[r²SCAN+rVV10] β-Si3N4(0001) with 6.0 NH2 and 6.0 NH per nm², band of the Mo-N stretch of N bonded to Mo and Si (mixed with the twist of NH2 bonded to two Si; Si-N stretch of N bonded to Mo and Si; one mode per cell) at the reacting site after the step N-MoF5* + N2H4 → N-MoF4(NHNH2)* + HF (earlier: MoF6 binds at N-H and loses F as HF; one surface proton had also moved), 1.5 nm² cell (remark: the product may have lower forms): avg. bond length (stretching bonds) = 1.766 Å, bond-projected interatomic force constant in Cartesian coordinates = 32.7 eV/Å², weight of the assigned motion in the band = 31 %
[rev-vdW-DF2] uncoated beta-Ga2O3(010), ordered monolayer of the amine C10H6F17N (R-NH2 → RNH2*, R = 1H,1H,2H,2H-perfluorodecyl), molecular coverage 1.46 nm⁻², 1 per periodic cell (remark: not checked against measurements; the uncoated surface has a lower, rebuilt form): SAM formation energy per molecule vs the unfunctionalized surface and gas-phase precursor (negative if exothermic) = -2.65 eV, energy change per unit area on reaction of the gas with the uncoated surface (negative if energy is released) = -3.9 eV/nm²
[LAK on r²SCAN geometries] amorphous mixed oxide of indium, gallium and zinc in the atomic proportions 2:1:3, In atom (bonded to 5 O; 3.08 Å from the defect) (the higher in coupling of 2 such) at an O vacancy with one H 3.6 Å away (charge -1; as H on metal; the missing O was bonded to 1 In, 2 Ga and 1 Zn; the metals nearest to the vacant site are Ga at 1.3 Å, In at 1.7 Å, Zn at 2.7 Å, Ga at 3.1 Å and Zn at 3.3 Å) (remark: such values missed their lab check, which had only other elements; a learned potential made the glass; metals trap two of the electrons, and in HSE06 such forms are almost never as stable as charge +1): ¹¹⁵In quadrupolar coupling constant C_Q = 182 MHz
[DFT-r2SCAN] amorphous mixed oxide of indium, gallium and zinc in the atomic proportions 1:1:4, Zn atom (bonded to 4 O at 1.93 to 2.04 Å), non-defective cell, melt-quench realization 5 (remark: such values missed their lab check; a learned potential made the glass): ⁶⁷Zn quadrupolar coupling constant C_Q = 19.3 MHz, asymmetry η_Q of the quadrupole coupling tensor = 0.48
[DFT-r2SCAN] Si vacancy with added 3 H near the interface of nitrided SiO2 on 4H-SiC(11-20), depth 2.2 Å in 4H-SiC, interface 1 (remark: one site in one model; the defect moves or rebonds away from this site; includes a wider rearrangement of the stack; its depth differs with its charge; not checked against measurements): E_bind(3 H) referenced to free atoms, positive for binding, q = +2 for both initial and final states = 8.33 eV
[r²SCAN molecular dynamics] a-SiO2 with an areal Si-CH3 density of 4.1 per nm², recoil ejection of Si(CH3) from the surface, recoil group: whole Si(CH3), direction: outward normal, Si-O bonds to surface: 3, depth of group's Si below highest atom: 2.25 Å, cell: 1.45 nm², temperature: 0 K (remark: not checked against measurements; a learned potential made the glass): estimated kinetic energy of outward center-of-mass motion of escaped SiO for a recoil of 30.63 eV = 0.24 eV, estimated kinetic energy of outward center-of-mass motion of escaped SiO for a recoil of 32.31 eV = 0.68 eV, estimated final outward KE of ejected Si following a recoil of 34.09 eV = 0.95 eV
[DFT-r2SCAN] NbC in Fm-3m, N at an interstitial site (N_i), most favorable position, N 1-fold coordinated by C: N LVM energy (lowest of 3 modes, fixed host) = 81 meV, N vibrational energy ħω (middle of three modes, frozen host lattice) = 81 meV, highest N vibrational frequency ħω in the rigid-lattice approximation = 116 meV
[DFT-r2SCAN] amorphous Ga-Zn-O with Ga:Zn = 2:1, O atom (bonded to 1 Ga and 2 Zn at 1.80 to 1.94 Å), non-defective cell, melt-quench realization 6 (remark: such values missed their lab check; a learned potential made the glass): ¹⁷O quadrupolar coupling constant C_Q = 5.83 MHz, asymmetry η_Q of the quadrupole coupling tensor = 0.53
[PBEsol on HSE06 geometries] rutile SnO2 in P4_2/mnm, substitutional Al on the Sn site next to substitutional In on the Sn site (AlSn–InSn), charge -1, spin 1/2, about Cs symmetry, nucleus: In with 6 O at 2.11 to 2.31 Å, part of the defect, 2.31 Å from the atom with the most spin (remark: the isotropic part lacks core polarization): ¹¹⁵In isotropic hyperfine constant = -64.7 MHz, ¹¹⁵In anisotropic HF coupling A_aniso (A∥ = A_iso + 2A_aniso) = -1.72 MHz
[LAK on r²SCAN geometries] amorphous mixed oxide of indium, gallium and zinc in the atomic proportions 3:1:2, O atom (bonded to 1 In, 1 Ga and 1 Zn; 3.19 Å from the defect) at an O vacancy holding one H (charge +1; as H on metal; the missing O was bonded to 1 In and 2 Zn; nearest metals Zn at 1.9 Å, Zn at 2.0 Å, In at 2.1 Å, In at 3.3 Å and Ga at 3.4 Å) (remark: such values missed their lab check; a learned potential made the glass): ¹⁷O quadrupolar coupling constant C_Q = 5.27 MHz
[transition-state theory on PBEsol] one adsorbed Rh atom at an A-type step (square microfacet) of Rh(111) with an alternating Rh–Bi step edge (remark: the same calculation in r2SCAN+rVV10 missed its lab check on barriers; the adatom is metastable, as it's lower once it enters or rearranges the surface; the added element's arrangement is assumed; the prefactor is assumed, and may be tenfold off; only a scale, as the barrier is under 3 kT): terrace site-to-site jump frequency per path at 250 °C = 2.1e+11 s⁻¹, terrace site-to-site jump frequency per path at 400 °C = 4e+11 s⁻¹
[DFT-PBEsol] Al_6 on clean Ge(100)-p(2×2) with buckled dimers, most stable structure located, not reacted with the substrate (remark: the same calculation in r2SCAN+rVV10 missed its lab check; may include a change of the surface itself; the intact adatom is only metastable; a larger cell may hold a lower, longer shape; the flat form isn't level): energy gain per atom on clustering of isolated adatoms (positive if clustering is favorable) = 0.46 eV
[r²SCAN+rVV10//rev-vdW-DF2] SiCl2SiCl3 adsorbed on the silicon-terminated (112) face of tetragonal WSi2 already covered with 4.8 nitrogen atoms per square nanometer, supercell area of 1.24 nm² (remark: the same calculation in rev-vdW-DF2 missed its lab check on clean surfaces; the surface itself rearranges; the layer rearranges into a lower form than its reference): formation energy relative to HCl(g), SiH4(g) and H2(g) = -5.35 eV
[RPBE] Ni adatom on Ni/Si-terminated δ-Ni2Si(011), bulk-truncated surface, most stable termination (remark: the same calculation in r2SCAN missed its lab check on pure metals' adatoms; a lower path may exist; may depend on the cell's size; this ideal face wouldn't be stable in equilibrium): activation energy for migration across [100] = 1.08 eV
[r²SCAN ΔSCF on r²SCAN+rVV10 geometries] clean monoclinic HfO2(001) surface, Si atom (bonded to 3 H and N, and to O and Hf of the surface) of intact adsorbed trisilylamine, surface coverage 0.95 nm⁻² (remark: its lab check passed, but had no case like this; the surface is metastable, as it has a lower form; at best metastable, as a reacted form is lower; a bond of the surface opens): Si 2p3/2 binding energy (referenced to the vacuum level of the adsorbate-free surface, calibrated to one measured line) = 107.28 eV
[PBEsol (partly with r²SCAN force constants) + T-matrix and Boltzmann transport] c-BN, W at an interstitial site (W_i), charge state 0, defect concentration 1×10²⁰ cm⁻³, T = 300 K, within the RTA (remark: the same calculation in r2SCAN missed its lab check; from a small supercell, whose images affect the defect strongly): phonon frequency f_50 at 50% of the accumulated κ_ph = 12 THz, MFP at the 50% point of the phonon thermal conductivity accumulation function = 32 nm